Simulation summary

TlCaBr3 (space group Cmcm) by DD-RSH-CAM with spin-orbit coupling => computed excess of the least direct gap over the band gap by DD-RSH-CAM 0.19 eV
cubic BaSnO3 (space group Pm-3m) by DD-RSH-CAM with spin-orbit coupling => computed excess of the least direct gap over the band gap by DD-RSH-CAM 0.32 eV